Computed values

OH-terminated amorphous SiO2 (4.1 OH nm⁻²), reaction [C5H13O2Si]* + Ru(tmm)(CO)3 → [C5H13O2Si]Ru(tmm)(CO)2* + CO (Ru(tmm)(CO)3 = tricarbonyl(trimethylenemethane)ruthenium) at a full inhibitor layer of trimethoxy(propyl)silane (bound by Si(nPr)(OMe)3 + H* → SiC5H13O2* + CH4O; 2.8 per nm²), less one molecule per cell,, 1.45 nm² cell by ωB97M-V//r2SCAN+rVV10 (remark: not checked against measurements; one patch of a glass that a learned potential made; the slab has a lower form) -> ΔE_rxn (separated reactants → adsorbed products) 0.60 eV, ΔE_rxn (separated reactants → separated products) 0.71 eV
amorphous InGaZnO4 of low density (4.75 g/cm³), Ga atom (bonded to 4 O at 1.83 to 1.97 Å), defect-free, quenched sample 8 by r2SCAN with semicore states (remark: such values missed their lab check; a learned potential made the glass) -> ⁷¹Ga quadrupole coupling constant (C_Q) 23.9 MHz